DFT results

gallium aluminum oxide (GaAlO3) (space group R3c), (11-20)-oriented surface, 4.9 Å film by PBE+D3 -> CBM depth below vacuum 4.9 eV
(11-20)-oriented Al2NP surface (space group R3m), 5.2 Å film by rSCAN -> CBM depth below vacuum 4.4 eV
(10-10)-oriented wurtzite CdS surface (space group P63mc), 14.3 Å film by GGA-PBEsol -> CBM depth below vacuum 4.6 eV [experimental value: CdS (P63mc): electron affinity = 4.5 eV (approximate value)]
(10-10)-oriented cinnabar-type CdTe surface, 13.3 Å film by WC -> CBM depth below vacuum 3.6 eV [experimental value: CdTe (F-43m): electron affinity = 4.28 eV (p-type)]
hafnium sulfide (HfS2), isolated sheet by HSE -> CBM depth below vacuum 5.6 eV
WMoS3Se (space group Cm), sheet, 2 layers by LDA (remark: doubtful) -> CBM depth below vacuum 4.8 eV
SnGeSb2Se2Te3 (space group Cm), (010) surface, 11.8 Å film by rev-vdW-DF2 -> CBM depth below vacuum 4.1 eV
H4MgCdO4 (space group C2/m), sheet, 2 layers by r²SCAN+D3(BJ) -> CBM depth below vacuum 1.2 eV
(11-20)-oriented CuPt-ordered Ga2AsSb surface (space group R3m), 8.3 Å film by LDA -> CBM depth below vacuum 4.2 eV
Pb2TeS (space group R-3m), (11-20) surface, 8.7 Å film by GGA-PBEsol -> CBM depth below vacuum 3.7 eV
CrGaS2Br2 (space group Pmm2), sheet, 1 layer by HSE (remark: doubtful) -> CBM depth below vacuum 5.2 eV
W2SSe3 (space group C2/m), isolated sheet, 2 layers by PBE+D3(BJ) -> CBM depth below vacuum 3.9 eV